Relaxed structures from a DFT study of the etch step (*O)2SiF2 + HF(g) + NH3(g) → (*O)SiF3 + *OH + NH3(g) (HF breaking the Si-O back bond, with NH3 as the proton's relay; once the site has reacted with 1 HF) on amorphous SiO2 with 1.4 free OH per nm²

They can include metastable forms, forms that only their symmetry keeps from distorting, and reference structures, such as a clean host or a free molecule. Many lattices were held, and may come from another functional. Learned potentials proposed many of the starting structures, and made any amorphous part.

A slab (3 F, 12 H, 1 N, 57 O and 29 Si atoms), relaxed in r2SCAN+rVV10 with the first 34 atoms held:
102
Lattice="12.0481 0 0 -0.1842 12.0409 0 0 0 25" pbc="T T F"
H 6.495 8.504 6
H 1.397 2.37 6.221
H 5.891 4.253 6.189
H 11.44 11.547 6.235
O 0.269 11.591 6.618
O 0.771 2.226 6.933
O 8.161 3.645 7.092
H 10.633 4.226 7.212
Si 6.606 3.958 7.436
Si 6.571 8.685 7.449
Si 0.771 0.764 7.654
O 7.192 10.182 7.744
H 2.94 4.14 7.884
Si 9.444 3.98 8.027
O 5.941 2.668 8.148
O 7.549 7.546 8.092
O 5.076 8.57 8.086
O 2.237 0.405 8.21
O 6.488 5.182 8.481
O 9.145 0.083 8.704
O 11.695 0.874 8.784
O 9.067 5.368 8.81
O 3.884 10.753 8.875
O 9.703 2.679 8.951
Si 7.654 6.183 8.968
Si 7.948 10.878 9.001
Si 3.326 0.06 9.347
Si 10.2 1.178 9.301
Si 4.285 9.267 9.312
O 8.806 9.659 9.647
O 2.968 8.441 9.835
O 6.863 11.426 10.101
O 5.329 9.28 10.562
O 2.308 11.819 10.685
Si 3.001 4.268 9.357
O 3.033 5.867 9.466
O 4.48 1.14 9.638
Si 5.365 2.48 9.658
O 4.383 3.704 10.012
O 1.779 3.596 10.213
O 7.357 6.428 10.536
Si 2.866 7.011 10.567
O 6.566 2.429 10.772
O 10.304 1.048 10.891
Si 9.215 9.489 11.211
O 1.416 6.775 11.255
O 10.664 10.095 11.549
O 4.162 7.012 11.558
O 9.028 3.157 11.691
O 9.063 7.975 11.698
Si 7.065 11.474 11.693
O 11.749 3.105 11.784
Si 1.321 3.286 11.755
Si 5.009 8.367 11.906
Si 10.391 2.263 11.975
Si 7.596 2.482 12.015
Si 7.73 7.078 11.968
O 8.119 10.335 12.05
Si 2.032 0.269 12.174
O 8.009 0.826 12.311
O 2.056 1.911 12.254
O 6.459 7.972 12.484
O 0.31 11.885 12.476
O 5.735 11.468 12.585
O 1.676 4.599 12.675
Si 1.153 6.158 12.741
O 4.041 9.216 12.87
Si 11.322 10.718 12.902
O 8.073 6.036 13.123
O 11.686 6.196 13.316
O 2.814 11.577 13.266
O 10.231 1.564 13.397
O 6.992 2.991 13.404
O 0.148 9.515 13.549
O 1.912 7.278 13.665
Si 9.099 0.433 13.948
O 10.088 11.239 13.886
Si 3.497 10.263 13.967
Si 5.994 11.613 14.227
Si 1.156 8.54 14.393
O 7.608 11.304 14.396
O 5.91 1.06 14.757
Si 8.118 6.205 14.76
O 9.687 7.038 14.844
O 4.812 10.685 14.848
Si 7.024 2.248 14.888
Si 11.225 6.553 14.865
O 2.372 9.51 14.889
O 8.479 1.511 15.047
F 6.617 5.522 15.03
H 8.541 10.003 15.289
F 7.501 7.581 15.396
O 0.121 7.803 15.416
H 9.437 8.544 15.427
F 8.804 4.903 15.46
O 11.518 5.305 15.847
H 6.591 4.135 15.901
H 10.781 4.692 15.945
N 9.194 9.467 15.893
H 10.032 10.021 16.042
O 6.63 3.18 16.108
H 8.734 9.25 16.772

A slab (3 F, 12 H, 1 N, 57 O and 29 Si atoms), relaxed in r2SCAN+rVV10 with the first 34 atoms held:
102
Lattice="12.0481 0 0 -0.1842 12.0409 0 0 0 25" pbc="T T F"
H 6.495 8.504 6
H 1.397 2.37 6.221
H 5.891 4.253 6.189
H 11.44 11.547 6.235
O 0.269 11.591 6.618
O 0.771 2.226 6.933
O 8.161 3.645 7.092
H 10.633 4.226 7.212
Si 6.606 3.958 7.436
Si 6.571 8.685 7.449
Si 0.771 0.764 7.654
O 7.192 10.182 7.744
H 2.94 4.14 7.884
Si 9.444 3.98 8.027
O 5.941 2.668 8.148
O 7.549 7.546 8.092
O 5.076 8.57 8.086
O 2.237 0.405 8.21
O 6.488 5.182 8.481
O 9.145 0.083 8.704
O 11.695 0.874 8.784
O 9.067 5.368 8.81
O 3.884 10.753 8.875
O 9.703 2.679 8.951
Si 7.654 6.183 8.968
Si 7.948 10.878 9.001
Si 3.326 0.06 9.347
Si 10.2 1.178 9.301
Si 4.285 9.267 9.312
O 8.806 9.659 9.647
O 2.968 8.441 9.835
O 6.863 11.426 10.101
O 5.329 9.28 10.562
O 2.308 11.819 10.685
Si 2.93 4.268 9.359
O 2.949 5.867 9.484
O 4.485 1.15 9.654
Si 5.342 2.522 9.665
O 4.316 3.716 9.994
O 1.717 3.582 10.227
O 7.35 6.441 10.533
Si 2.85 7.02 10.585
O 6.508 2.651 10.812
O 10.309 1.019 10.884
Si 9.251 9.522 11.222
O 1.426 6.805 11.33
O 4.172 7.015 11.547
O 10.71 10.057 11.643
O 9.057 3.159 11.718
O 9.052 7.999 11.702
Si 7.091 11.521 11.676
Si 1.304 3.26 11.785
O 11.741 3.028 11.891
Si 7.719 7.123 11.941
Si 5.002 8.379 11.901
Si 10.364 2.196 11.999
Si 7.588 2.524 12.018
O 8.205 10.433 12.041
Si 2.067 0.252 12.195
O 7.871 0.915 12.15
O 2.074 1.895 12.266
O 6.456 7.997 12.49
O 5.795 11.376 12.614
O 0.366 11.831 12.553
O 1.674 4.582 12.689
Si 1.207 6.156 12.814
O 4.056 9.218 12.882
Si 11.42 10.626 13.001
O 7.978 6.034 13.109
O 2.893 11.594 13.277
O 10.171 1.403 13.376
O 11.765 6.224 13.442
O 7.171 3.001 13.513
O 0.303 9.422 13.549
O 2.047 7.228 13.729
Si 3.579 10.287 13.99
O 10.271 11.131 14.103
Si 9.272 0.272 14.193
Si 6.1 11.581 14.226
O 7.722 11.287 14.385
Si 1.315 8.51 14.456
Si 7.565 6.094 14.655
O 6.056 1.038 14.757
F 6.135 5.409 14.806
O 9.839 7.38 14.795
Si 7.211 2.174 14.947
O 2.493 9.523 14.941
O 4.907 10.683 14.87
Si 11.291 6.705 14.956
O 8.639 1.413 15.232
F 7.289 7.506 15.291
F 8.498 5.194 15.547
O 0.336 7.803 15.538
H 9.617 8.14 15.459
H 8.59 9.904 15.865
O 11.348 5.448 15.974
H 6.298 3.85 16.061
H 10.537 4.941 16.069
O 6.874 3.094 16.212
N 9.228 9.338 16.419
H 10.022 9.915 16.67
H 8.748 9.066 17.269

A slab (3 F, 12 H, 1 N, 57 O and 29 Si atoms), relaxed in r2SCAN+rVV10 with the first 34 atoms held:
102
Lattice="12.0481 0 0 -0.1842 12.0409 0 0 0 25" pbc="T T F"
H 6.495 8.504 6
H 1.397 2.37 6.221
H 5.891 4.253 6.189
H 11.44 11.547 6.235
O 0.269 11.591 6.618
O 0.771 2.226 6.933
O 8.161 3.645 7.092
H 10.633 4.226 7.212
Si 6.606 3.958 7.436
Si 6.571 8.685 7.449
Si 0.771 0.764 7.654
O 7.192 10.182 7.744
H 2.94 4.14 7.884
Si 9.444 3.98 8.027
O 5.941 2.668 8.148
O 7.549 7.546 8.092
O 5.076 8.57 8.086
O 2.237 0.405 8.21
O 6.488 5.182 8.481
O 9.145 0.083 8.704
O 11.695 0.874 8.784
O 9.067 5.368 8.81
O 3.884 10.753 8.875
O 9.703 2.679 8.951
Si 7.654 6.183 8.968
Si 7.948 10.878 9.001
Si 3.326 0.06 9.347
Si 10.2 1.178 9.301
Si 4.285 9.267 9.312
O 8.806 9.659 9.647
O 2.968 8.441 9.835
O 6.863 11.426 10.101
O 5.329 9.28 10.562
O 2.308 11.819 10.685
Si 2.93 4.264 9.358
O 2.95 5.865 9.491
O 4.484 1.149 9.652
Si 5.343 2.521 9.662
O 4.313 3.712 9.994
O 1.71 3.586 10.221
O 7.355 6.447 10.533
Si 2.854 7.022 10.583
O 6.52 2.658 10.784
O 10.336 1.039 10.883
Si 9.224 9.539 11.229
O 1.43 6.82 11.337
O 4.166 7.02 11.562
O 10.67 10.105 11.645
O 9.065 3.175 11.709
O 9.062 8.012 11.717
Si 7.075 11.539 11.682
Si 1.311 3.26 11.781
O 11.749 3.053 11.911
Si 7.748 7.1 11.948
Si 5.026 8.372 11.903
Si 10.366 2.211 12.004
Si 7.595 2.524 11.995
O 8.133 10.392 12.046
O 7.909 0.922 12.091
Si 2.062 0.258 12.189
O 2.085 1.9 12.257
O 6.458 7.929 12.515
O 0.357 11.859 12.546
O 5.77 11.467 12.622
O 1.715 4.585 12.678
Si 1.228 6.145 12.803
O 4.101 9.211 12.909
Si 11.39 10.674 12.998
O 8.126 5.996 13.059
O 2.881 11.585 13.264
O 10.175 1.422 13.38
O 11.788 6.181 13.447
O 7.132 2.988 13.466
O 0.287 9.45 13.507
O 2.024 7.239 13.747
Si 3.591 10.304 13.986
O 10.261 11.161 14.108
Si 9.265 0.312 14.223
Si 6.091 11.664 14.243
Si 1.272 8.553 14.431
O 7.708 11.356 14.353
Si 8.655 5.871 14.567
H 3.844 6.955 14.703
O 6.052 1.101 14.822
F 9.239 4.417 14.764
H 5.481 7.024 14.919
O 2.488 9.52 14.92
O 4.902 10.729 14.869
Si 7.214 2.255 14.959
Si 11.427 6.563 15.016
O 9.833 6.893 14.968
O 8.64 1.471 15.232
N 4.6 6.793 15.366
F 7.449 6.125 15.54
O 0.264 7.848 15.5
H 4.636 5.447 15.81
H 11.292 4.547 15.981
O 11.792 5.366 16.029
O 6.958 3.285 16.135
F 4.662 4.453 16.128
H 4.474 7.437 16.141
H 6.085 3.753 16.182

A slab (3 F, 12 H, 1 N, 57 O and 29 Si atoms), relaxed in r2SCAN+rVV10 with the first 34 atoms held:
102
Lattice="12.0481 0 0 -0.1842 12.0409 0 0 0 25" pbc="T T F"
H 6.495 8.504 6
H 1.397 2.37 6.221
H 5.891 4.253 6.189
H 11.44 11.547 6.235
O 0.269 11.591 6.618
O 0.771 2.226 6.933
O 8.161 3.645 7.092
H 10.633 4.226 7.212
Si 6.606 3.958 7.436
Si 6.571 8.685 7.449
Si 0.771 0.764 7.654
O 7.192 10.182 7.744
H 2.94 4.14 7.884
Si 9.444 3.98 8.027
O 5.941 2.668 8.148
O 7.549 7.546 8.092
O 5.076 8.57 8.086
O 2.237 0.405 8.21
O 6.488 5.182 8.481
O 9.145 0.083 8.704
O 11.695 0.874 8.784
O 9.067 5.368 8.81
O 3.884 10.753 8.875
O 9.703 2.679 8.951
Si 7.654 6.183 8.968
Si 7.948 10.878 9.001
Si 3.326 0.06 9.347
Si 10.2 1.178 9.301
Si 4.285 9.267 9.312
O 8.806 9.659 9.647
O 2.968 8.441 9.835
O 6.863 11.426 10.101
O 5.329 9.28 10.562
O 2.308 11.819 10.685
Si 2.936 4.268 9.361
O 2.937 5.867 9.505
O 4.484 1.152 9.656
Si 5.349 2.521 9.668
O 4.323 3.718 9.994
O 1.722 3.577 10.226
O 7.342 6.46 10.522
Si 2.851 7.026 10.601
O 6.522 2.646 10.809
O 10.351 1.039 10.881
Si 9.232 9.531 11.222
O 1.442 6.805 11.383
O 4.172 7.027 11.563
O 10.688 10.09 11.615
O 9.081 3.166 11.721
O 9.068 8.007 11.708
Si 7.083 11.537 11.681
Si 1.331 3.258 11.788
O 11.767 3.052 11.927
Si 7.739 7.111 11.937
Si 5.028 8.377 11.911
Si 10.388 2.206 12.004
Si 7.615 2.512 12.008
O 8.152 10.399 12.041
O 7.943 0.91 12.093
Si 2.075 0.253 12.191
O 2.094 1.893 12.266
O 6.473 7.963 12.501
O 0.371 11.843 12.544
O 5.784 11.508 12.635
O 1.761 4.563 12.695
Si 1.277 6.125 12.86
O 4.108 9.234 12.906
O 8.106 5.985 13.018
Si 11.427 10.631 12.965
O 2.899 11.601 13.271
O 10.208 1.389 13.372
O 7.182 2.943 13.504
O 0.327 9.411 13.459
O 11.862 6.086 13.564
O 2.064 7.23 13.782
Si 3.598 10.31 13.993
O 10.287 11.105 14.079
Si 9.295 0.243 14.169
O 7.722 11.333 14.339
Si 6.107 11.667 14.259
Si 1.304 8.54 14.432
Si 8.663 5.849 14.514
F 9.288 4.395 14.598
O 6.125 1.093 14.908
O 9.808 6.919 14.897
O 2.483 9.549 14.924
O 4.905 10.755 14.876
Si 7.306 2.221 14.992
Si 11.398 6.586 15.067
O 8.731 1.395 15.245
F 7.47 5.997 15.515
O 0.255 7.882 15.493
H 10.301 2.106 16.118
O 7.051 3.23 16.193
O 11.572 5.437 16.184
H 11.616 3.103 16.376
H 7.775 3.738 16.609
H 10.753 5.236 16.69
N 10.819 2.647 16.813
H 10.026 3.551 17.155
F 9.323 4.47 17.3
H 11.135 2.043 17.562

A slab (3 F, 12 H, 1 N, 57 O and 29 Si atoms), relaxed in r2SCAN+rVV10 with the first 34 atoms held:
102
Lattice="12.0481 0 0 -0.1842 12.0409 0 0 0 25" pbc="T T F"
H 6.495 8.504 6
H 1.397 2.37 6.221
H 5.891 4.253 6.189
H 11.44 11.547 6.235
O 0.269 11.591 6.618
O 0.771 2.226 6.933
O 8.161 3.645 7.092
H 10.633 4.226 7.212
Si 6.606 3.958 7.436
Si 6.571 8.685 7.449
Si 0.771 0.764 7.654
O 7.192 10.182 7.744
H 2.94 4.14 7.884
Si 9.444 3.98 8.027
O 5.941 2.668 8.148
O 7.549 7.546 8.092
O 5.076 8.57 8.086
O 2.237 0.405 8.21
O 6.488 5.182 8.481
O 9.145 0.083 8.704
O 11.695 0.874 8.784
O 9.067 5.368 8.81
O 3.884 10.753 8.875
O 9.703 2.679 8.951
Si 7.654 6.183 8.968
Si 7.948 10.878 9.001
Si 3.326 0.06 9.347
Si 10.2 1.178 9.301
Si 4.285 9.267 9.312
O 8.806 9.659 9.647
O 2.968 8.441 9.835
O 6.863 11.426 10.101
O 5.329 9.28 10.562
O 2.308 11.819 10.685
Si 2.936 4.266 9.358
O 2.953 5.867 9.488
O 4.483 1.149 9.651
Si 5.344 2.518 9.661
O 4.318 3.712 9.996
O 1.716 3.59 10.225
O 7.366 6.443 10.534
Si 2.861 7.022 10.584
O 6.522 2.634 10.787
O 10.335 1.041 10.885
Si 9.227 9.534 11.225
O 1.437 6.813 11.338
O 4.175 7.017 11.553
O 10.676 10.11 11.621
O 9.06 3.171 11.713
O 9.074 8.01 11.715
Si 7.076 11.531 11.681
Si 1.313 3.263 11.783
O 11.75 3.056 11.91
Si 5.032 8.367 11.907
Si 10.369 2.215 12.004
Si 7.595 2.515 11.999
Si 7.756 7.098 11.952
O 8.141 10.392 12.045
O 7.922 0.91 12.114
Si 2.065 0.26 12.188
O 2.085 1.903 12.262
O 6.473 7.94 12.5
O 0.357 11.864 12.543
O 5.767 11.47 12.616
O 1.712 4.582 12.69
Si 1.233 6.147 12.807
O 4.096 9.214 12.899
Si 11.393 10.671 12.976
O 8.154 6 13.059
O 2.885 11.591 13.262
O 10.179 1.433 13.388
O 11.781 6.171 13.443
O 7.12 2.976 13.467
O 0.284 9.445 13.485
O 2.011 7.237 13.757
Si 3.588 10.298 13.979
O 10.249 11.155 14.077
Si 9.247 0.298 14.179
Si 6.079 11.655 14.237
O 7.696 11.349 14.349
Si 1.277 8.56 14.418
Si 8.616 5.855 14.59
O 6.041 1.093 14.821
F 9.153 4.378 14.772
O 2.472 9.541 14.914
O 4.893 10.73 14.866
Si 7.189 2.25 14.957
Si 11.431 6.577 14.997
O 9.835 6.827 15.015
O 8.631 1.454 15.223
F 7.393 6.141 15.516
O 0.242 7.882 15.491
O 11.854 5.349 15.987
O 6.803 3.243 16.121
H 9.978 2.337 16.414
H 11.067 3.568 16.598
H 7.432 3.738 16.707
H 0.43 5.599 16.674
N 10.385 2.989 17.083
H 9.365 3.804 17.456
F 8.511 4.441 17.62
H 10.839 2.473 17.826

A slab (3 F, 12 H, 1 N, 57 O and 29 Si atoms), relaxed in r2SCAN+rVV10 with the first 34 atoms held:
102
Lattice="12.0481 0 0 -0.1842 12.0409 0 0 0 25" pbc="T T F"
H 6.495 8.504 6
H 1.397 2.37 6.221
H 5.891 4.253 6.189
H 11.44 11.547 6.235
O 0.269 11.591 6.618
O 0.771 2.226 6.933
O 8.161 3.645 7.092
H 10.633 4.226 7.212
Si 6.606 3.958 7.436
Si 6.571 8.685 7.449
Si 0.771 0.764 7.654
O 7.192 10.182 7.744
H 2.94 4.14 7.884
Si 9.444 3.98 8.027
O 5.941 2.668 8.148
O 7.549 7.546 8.092
O 5.076 8.57 8.086
O 2.237 0.405 8.21
O 6.488 5.182 8.481
O 9.145 0.083 8.704
O 11.695 0.874 8.784
O 9.067 5.368 8.81
O 3.884 10.753 8.875
O 9.703 2.679 8.951
Si 7.654 6.183 8.968
Si 7.948 10.878 9.001
Si 3.326 0.06 9.347
Si 10.2 1.178 9.301
Si 4.285 9.267 9.312
O 8.806 9.659 9.647
O 2.968 8.441 9.835
O 6.863 11.426 10.101
O 5.329 9.28 10.562
O 2.308 11.819 10.685
Si 2.937 4.268 9.356
O 2.962 5.867 9.481
O 4.482 1.15 9.655
Si 5.344 2.52 9.66
O 4.315 3.71 9.997
O 1.717 3.584 10.222
O 7.359 6.443 10.532
Si 2.864 7.019 10.582
O 6.521 2.655 10.783
O 10.34 1.037 10.883
Si 9.227 9.534 11.23
O 1.442 6.786 11.33
O 4.175 7.021 11.554
O 10.674 10.102 11.65
O 9.069 3.177 11.707
O 9.067 8.008 11.712
Si 7.082 11.539 11.68
Si 1.312 3.264 11.777
O 11.754 3.047 11.908
Si 7.747 7.1 11.949
Si 5.031 8.369 11.908
Si 10.368 2.211 12.002
Si 7.601 2.524 11.988
O 8.143 10.398 12.047
O 7.917 0.923 12.088
Si 2.064 0.249 12.19
O 2.089 1.901 12.279
O 6.472 7.948 12.5
O 5.779 11.478 12.624
O 0.362 11.851 12.553
O 1.729 4.566 12.697
Si 1.252 6.142 12.813
O 4.106 9.228 12.899
Si 11.396 10.659 13.006
O 8.128 5.998 13.058
O 2.893 11.604 13.275
O 10.178 1.427 13.383
O 11.807 6.159 13.45
O 7.133 2.983 13.46
O 0.285 9.438 13.524
O 2.038 7.246 13.734
Si 3.593 10.298 13.989
O 10.268 11.163 14.113
Si 9.272 0.31 14.222
Si 6.097 11.66 14.242
H 2.966 2.627 14.319
Si 1.292 8.536 14.437
O 7.713 11.363 14.355
Si 8.639 5.891 14.573
O 6.058 1.106 14.83
F 9.229 4.431 14.77
O 2.481 9.539 14.92
O 4.895 10.754 14.873
Si 7.233 2.263 14.952
Si 11.427 6.554 15.009
O 9.838 6.9 14.955
O 8.647 1.471 15.238
N 3.402 2.682 15.235
H 4.032 1.887 15.32
H 4.179 3.879 15.412
O 0.28 7.824 15.502
F 4.82 4.68 15.558
F 7.452 6.131 15.56
H 2.675 2.596 15.936
H 6.19 3.923 15.997
H 11.153 4.584 16.002
O 11.753 5.336 16.021
O 6.941 3.291 16.124

A slab (3 F, 9 H, 57 O and 29 Si atoms), relaxed in r2SCAN+rVV10 with the first 34 atoms held:
98
Lattice="12.0481 0 0 -0.1842 12.0409 0 0 0 25" pbc="T T F"
H 6.495 8.504 6
H 1.397 2.37 6.221
H 5.891 4.253 6.189
H 11.44 11.547 6.235
O 0.269 11.591 6.618
O 0.771 2.226 6.933
O 8.161 3.645 7.092
H 10.633 4.226 7.212
Si 6.606 3.958 7.436
Si 6.571 8.685 7.449
Si 0.771 0.764 7.654
O 7.192 10.182 7.744
H 2.94 4.14 7.884
Si 9.444 3.98 8.027
O 5.941 2.668 8.148
O 7.549 7.546 8.092
O 5.076 8.57 8.086
O 2.237 0.405 8.21
O 6.488 5.182 8.481
O 9.145 0.083 8.704
O 11.695 0.874 8.784
O 9.067 5.368 8.81
O 3.884 10.753 8.875
O 9.703 2.679 8.951
Si 7.654 6.183 8.968
Si 7.948 10.878 9.001
Si 3.326 0.06 9.347
Si 10.2 1.178 9.301
Si 4.285 9.267 9.312
O 8.806 9.659 9.647
O 2.968 8.441 9.835
O 6.863 11.426 10.101
O 5.329 9.28 10.562
O 2.308 11.819 10.685
Si 2.918 4.268 9.362
O 2.927 5.867 9.498
O 4.486 1.153 9.657
Si 5.341 2.53 9.668
O 4.307 3.718 9.991
O 1.706 3.582 10.235
O 7.342 6.447 10.528
Si 2.843 7.024 10.595
O 6.503 2.689 10.819
O 10.313 1.012 10.881
Si 9.26 9.526 11.222
O 1.427 6.819 11.362
O 4.17 7.02 11.552
O 9.069 3.155 11.729
O 9.046 8.003 11.703
O 10.725 10.038 11.652
Si 7.099 11.527 11.675
Si 1.3 3.256 11.794
O 11.741 3.012 11.916
Si 7.71 7.131 11.933
Si 4.999 8.387 11.902
Si 10.362 2.174 12.01
Si 7.59 2.533 12.02
O 8.228 10.451 12.036
O 7.854 0.93 12.118
Si 2.077 0.252 12.198
O 2.081 1.896 12.269
O 6.452 8.004 12.493
O 5.814 11.363 12.625
O 0.381 11.821 12.559
O 1.671 4.581 12.699
Si 1.222 6.158 12.842
O 4.056 9.226 12.883
Si 11.444 10.608 13.008
O 7.951 6.028 13.096
O 2.914 11.606 13.278
O 10.167 1.35 13.369
O 7.203 2.997 13.531
O 11.786 6.226 13.497
O 0.345 9.402 13.533
O 2.073 7.218 13.76
Si 3.606 10.305 13.994
O 10.31 11.092 14.131
Si 9.307 0.229 14.236
Si 6.134 11.574 14.235
O 7.751 11.279 14.377
Si 1.359 8.524 14.466
Si 7.486 6.062 14.625
O 9.909 7.54 14.693
O 6.094 1.034 14.767
F 6.067 5.389 14.793
O 4.931 10.687 14.876
Si 7.26 2.157 14.961
Si 11.32 6.778 14.981
O 2.525 9.54 14.951
O 8.682 1.392 15.258
F 7.303 7.486 15.26
H 9.65 8.248 15.29
F 8.489 5.223 15.497
O 0.38 7.84 15.569
H 6.237 3.73 16.14
H 10.424 5.065 16.084
O 11.234 5.582 16.055
O 6.945 3.087 16.228

A slab (3 F, 9 H, 57 O and 29 Si atoms), relaxed in r2SCAN+rVV10 with the first 34 atoms held:
98
Lattice="12.0481 0 0 -0.1842 12.0409 0 0 0 25" pbc="T T F"
H 6.495 8.504 6
H 1.397 2.37 6.221
H 5.891 4.253 6.189
H 11.44 11.547 6.235
O 0.269 11.591 6.618
O 0.771 2.226 6.933
O 8.161 3.645 7.092
H 10.633 4.226 7.212
Si 6.606 3.958 7.436
Si 6.571 8.685 7.449
Si 0.771 0.764 7.654
O 7.192 10.182 7.744
H 2.94 4.14 7.884
Si 9.444 3.98 8.027
O 5.941 2.668 8.148
O 7.549 7.546 8.092
O 5.076 8.57 8.086
O 2.237 0.405 8.21
O 6.488 5.182 8.481
O 9.145 0.083 8.704
O 11.695 0.874 8.784
O 9.067 5.368 8.81
O 3.884 10.753 8.875
O 9.703 2.679 8.951
Si 7.654 6.183 8.968
Si 7.948 10.878 9.001
Si 3.326 0.06 9.347
Si 10.2 1.178 9.301
Si 4.285 9.267 9.312
O 8.806 9.659 9.647
O 2.968 8.441 9.835
O 6.863 11.426 10.101
O 5.329 9.28 10.562
O 2.308 11.819 10.685
Si 2.917 4.267 9.362
O 2.924 5.866 9.5
O 4.487 1.153 9.658
Si 5.341 2.53 9.668
O 4.306 3.718 9.991
O 1.705 3.58 10.235
O 7.343 6.447 10.529
Si 2.843 7.025 10.596
O 6.503 2.691 10.819
O 10.314 1.012 10.881
Si 9.26 9.526 11.222
O 1.427 6.821 11.364
O 4.17 7.02 11.553
O 9.069 3.155 11.73
O 9.047 8.002 11.704
O 10.724 10.041 11.652
Si 7.099 11.527 11.675
Si 1.3 3.256 11.795
O 11.741 3.011 11.92
Si 7.711 7.131 11.934
Si 4.999 8.386 11.902
Si 10.362 2.173 12.01
Si 7.59 2.533 12.02
O 8.226 10.449 12.036
O 7.854 0.93 12.115
Si 2.078 0.252 12.198
O 2.081 1.896 12.27
O 6.452 8.003 12.492
O 5.814 11.364 12.626
O 0.381 11.821 12.56
O 1.671 4.581 12.699
Si 1.222 6.158 12.843
O 4.056 9.226 12.883
Si 11.444 10.608 13.008
O 7.952 6.029 13.097
O 2.914 11.607 13.278
O 10.164 1.348 13.368
O 7.205 2.995 13.532
O 11.786 6.226 13.499
O 0.346 9.402 13.53
O 2.073 7.217 13.763
Si 3.605 10.305 13.994
O 10.312 11.091 14.134
Si 9.308 0.227 14.237
Si 6.135 11.573 14.236
O 7.752 11.278 14.377
Si 1.358 8.524 14.466
Si 7.488 6.066 14.626
O 9.906 7.536 14.701
O 6.097 1.032 14.771
F 6.071 5.386 14.796
O 4.931 10.687 14.876
Si 7.263 2.155 14.963
Si 11.32 6.777 14.984
O 2.525 9.541 14.951
O 8.684 1.389 15.261
F 7.296 7.49 15.259
H 9.662 8.264 15.28
F 8.489 5.229 15.501
O 0.379 7.842 15.569
H 6.26 3.752 16.124
H 10.426 5.067 16.097
O 11.238 5.579 16.056
O 6.946 3.087 16.228
